GdFeSb₃ in #57; DFT-r2SCAN; states at the Fermi level 0.37 per eV per atom
CaAu₁₀In in #47; DFT-r2SCAN; states at the Fermi level 0.33 per eV per atom
NiMo₆Te₈ in #1; DFT-r2SCAN; states at the Fermi level 0.23 per eV per atom
dicobalt germanide in #129; DFT-r2SCAN; states at the Fermi level 0.70 per eV per atom
La₂YSn₇ in #65; DFT-r2SCAN; states at the Fermi level 0.39 per eV per atom
silver fluoride in #59; DFT-r2SCAN; states at the Fermi level 0.067 per eV per atom
CaY₃Ag₂ in #26; DFT-r2SCAN; states at the Fermi level 0.89 per eV per atom
Zr₄GeTe₄ in #12; r²SCAN+rVV10; states at the Fermi level 0.41 per eV per atom